| Crystal | Symmetry | System | Functional | Remark | Result | lab value |
|---|---|---|---|---|---|---|
| CuIrTi₂Hf₂ | P4/mmm | - | DFT-r2SCAN | - | cell parameter a 3.093 Å; unit-cell edge length c 10.61 Å; crystallographic density D_x 11.60 g/cc; mean nearest-neighbour (NN) spacing 2.757 Å; shortest Ir nearest-neighbour distance 2.698 Å; longest Ir–X distance (X = first-shell neighbor) 2.698 Å | - |
| V₃Hf | P4/nmm | - | DFT-PBEsol | - | cell parameter a 3.030 Å; unit-cell edge length c 13.09 Å; crystallographic density D_x 9.158 g/cc; mean nearest-neighbour (NN) spacing 2.624 Å | - |
| CrFeH | Pmma | - | DFT-r2SCAN | - | cell parameter a 4.094 Å; cell length b 2.580 Å; unit-cell edge length c 4.365 Å; crystallographic density D_x 7.840 g/cc; mean nearest-neighbour (NN) spacing 1.806 Å; shortest Cr nearest-neighbour distance 1.858 Å | - |
| CuPtSr₂ | P6₃/mmc | - | DFT-r2SCAN | - | cell parameter a 4.363 Å; unit-cell edge length c 15.60 Å; crystallographic density D_x 5.604 g/cc; mean nearest-neighbour (NN) spacing 2.847 Å; shortest Pt nearest-neighbour distance 2.519 Å; longest Pt–X distance (X = first-shell neighbor) 2.519 Å | - |
| C₄H₆S | C2/c | - | r2SCAN+D3(BJ) | doubtful: two programs disagree under rVV10 | cell parameter a 19.75 Å | - |
| strontium digallide (SrGa₂) | P6/mmm | under uniaxial strain of +3% in the [1-100] direction | DFT-r2SCAN | - | cell parameter a 4.400 Å; unit-cell edge length c 4.763 Å; crystallographic density D_x 4.804 g/cc; mean nearest-neighbour (NN) spacing 2.820 Å; shortest Sr nearest-neighbour distance 3.448 Å; longest Sr–X distance (X = first-shell neighbor) 3.503 Å | unstrained SrGa2 (AlB2 type, P6/mmm): a = 4.344, c = 4.732 Å |
| Sn₄SSe₆Te | P3m1 | under uniaxial strain of +1.5% in the [11-20] direction | r2SCAN+D3(BJ) | - | cell parameter a 3.835 Å; unit-cell edge length c 24.96 Å; crystallographic density D_x 5.736 g/cc; mean nearest-neighbour (NN) spacing 2.705 Å; shortest S nearest-neighbour distance 2.612 Å; longest S–X distance (X = first-shell neighbor) 2.644 Å | - |
| Ga₂Mn₂Si | P-3m1 | ferromagnetic order | DFT-PBEsol | - | cell parameter a 4.009 Å; unit-cell edge length c 4.997 Å; crystallographic density D_x 6.625 g/cc; mean nearest-neighbour (NN) spacing 2.414 Å | - |
| Zn₄HgS₃Se₂ | Imm2 | - | DFT-r2SCAN | - | cell parameter a 3.950 Å; cell length b 3.950 Å; unit-cell edge length c 28.22 Å; crystallographic density D_x 5.402 g/cc; mean nearest-neighbour (NN) spacing 2.399 Å | - |
| Al₄Co₂RhRu | I4/mmm | - | DFT-r2SCAN | - | cell parameter a 4.122 Å; unit-cell edge length c 11.57 Å; crystallographic density D_x 7.259 g/cc; mean nearest-neighbour (NN) spacing 2.504 Å | - |
| UCo6Ge6 | P6/mmm | +2.4% uniaxial strain along [11-20] | DFT-PBEsol | - | cell parameter a 5.029 Å; unit-cell edge length c 7.775 Å; crystallographic density D_x 9.868 g/cc; mean nearest-neighbour (NN) spacing 2.437 Å; shortest Co nearest-neighbour distance 2.412 Å; longest Co–X distance (X = first-shell neighbor) 2.677 Å | - |
| Cu4Ag2Al9 | C2/m | +0.75% uniaxial strain along [010] | DFT-r2SCAN | - | cell parameter a 4.725 Å; cell length b 13.48 Å; unit-cell edge length c 6.943 Å; crystallographic density D_x 5.364 g/cc; mean nearest-neighbour (NN) spacing 2.619 Å; shortest Cu nearest-neighbour distance 2.575 Å | - |
| CdGeI₄ | C2/m | at 6 gigapascals | r2SCAN+rVV10 | - | cell parameter a 14.55 Å; cell length b 4.041 Å; unit-cell edge length c 6.911 Å; crystallographic density D_x 6.399 g/cc; mean nearest-neighbour (NN) spacing 2.904 Å; shortest I nearest-neighbour distance 2.899 Å | - |
| GaCuBeSe₃ | Cc | biaxial ε_∥ = -0.5%, (001) plane | DFT-HSE06 | - | cell parameter a 6.647 Å; cell length b 11.52 Å; unit-cell edge length c 6.687 Å; crystallographic density D_x 5.212 g/cc; mean nearest-neighbour (NN) spacing 2.276 Å; shortest Be nearest-neighbour distance 2.188 Å | - |
| rock-salt InAs | Fm-3m | at 1 GPa | DFT-r2SCAN | - | cell parameter a 5.660 Å; crystallographic density D_x 6.949 g/cc; mean nearest-neighbour (NN) spacing 2.830 Å | InAs (cubic, F-43m) at ambient pressure: density = 5.67 g/cm³ (298 K) |
| TiHf₂Se₃Te₃ | P3m1 | - | r2SCAN+D3(BJ) | - | cell parameter a 3.783 Å; unit-cell edge length c 19.45 Å; crystallographic density D_x 7.061 g/cc; mean nearest-neighbour (NN) spacing 2.720 Å | - |